According to rev-vdW-DF2 on r2SCAN+rVV10 geometries, the reaction Si-O + H2 → Si-H + H-O of one molecule with one Si-O bond in amorphous La2Si2O7 (at one 1.61 Å bond picked as typical, with the attacked Si bonded to 4 O, and the leaving O to 1 Si and 2 La at angles of 100° and 143° to the bond) (remark: not checked against measurements; a learned potential made the glass; the search is unsure in glasses with a metal) has an energy of the pre-reaction complex relative to the gas-phase molecule and the bare glass of 0.78 eV.